the second transition state in the aqueous oxidation of the Si-Sn bond of SiH3-SnH3 (a cluster model of SiGeSn) by peracetic acid, 3 further explicit waters, etchant at 1 mol/L, multistep oxidation; at this point: Sn-O forms, Si-Sn breaks, O-O breaks and H transfer / B3LYP-D4/C-PCM / silicon–tin separation along the bond to the leaving group: 2.665 Å / imaginary frequency magnitude: 258 cm⁻¹